Calculated properties

crystal, space group, system, method, remark, result
CuGaSTe, Cc, "(010) face, 8.0 Å thick film", r2SCAN meta-GGA, -, calculated bandgap 1.53 eV
TiNbMo5, Fmm2, "(100) surface, 7.9 Å film", optPBE-vdW, -, electron work function 4.08 eV
CrPd3Cu3, -, "(0001) slab, ~11 Å thick, indexed on the ordered crystal's axes, outermost Cr replaced by V", DFT (PBEsol), -, magnetic moment per atom 0.42 μB per atom
dehydroxylated pyrophyllite (Al2Si4O11), P-1, "sheet, 1 layer", DFT-LDA, -, ionization potential 7.20 eV
RbKAg2Te2, P-3m1, "(11-20) face, 11.8 Å thick film", r²SCAN+D4, doubtful: it includes the strain energy of another functional's geometry, E_surf 0.40 J m⁻²
Rh2WO6, P42/mnm, "(001) face, 9.0 Å thick film", r2SCAN meta-GGA, -, E_surf 1.62 J m⁻²
AgCu5P, P4/mmm, "neutral vacancy on the copper sublattice (VCu) (11-fold site), 28-site supercell, all Δμ = 0 relative to the elemental phases", r²SCAN+SOC, doubtful: it includes the strain energy of another functional's geometry, formation energy E_f 0.55 eV
Ba2SrFe2PbO9, P-3m1, -, LAK, -, magnetic moment per atom 0.53 μB per atom